crystal & system & method & remark & quadrupole coupling C_Q of ¹⁷O [MHz] \\
\hline
amorphous phase of In-Ga-Zn-O with 4:1:1 cation stoichiometry & O atom (bonded to 1 In, 1 Ga and 1 Zn; 2.80 Å from the defect) at an O vacancy holding two H (charge 0; as two H on metals; the missing O was bonded to 3 In; nearest metals In at 2.1 Å, In at 2.2 Å, In at 2.2 Å, In at 3.0 Å and In at 3.4 Å) & HSE06 on r²SCAN geometries & such values missed their lab check; a learned potential made the glass & 4.62 \\
amorphous gallium zinc oxide with an atomic Ga:Zn ratio of 5:1 & O atom (bonded to 3 Ga; 3.14 Å from the defect) at an O vacancy (charge +2; the missing O was bonded to 2 Ga and 1 Zn; nearest metals Ga at 2.1 Å, Ga at 2.5 Å, Zn at 2.6 Å, Ga at 2.9 Å and Ga at 3.3 Å) & HSE06 on r²SCAN geometries & such values missed their lab check; a learned potential made the glass; includes a lasting rearrangement of the glass; the sign means little, as η is near 1 & 4.50 \\